Calculated properties

Within HSE12s, YScAl2N4 (space group C2/m) (+2.4% biaxial strain in the (010) plane) is found to have a computed band gap of 2.04 eV.
MgSe2 (space group Pnnm) (on the lattice of MgTe2) was studied in PBEsol, where its lowest optical phonon at the zone centre (negative if imaginary) equals 52.89 cm⁻¹.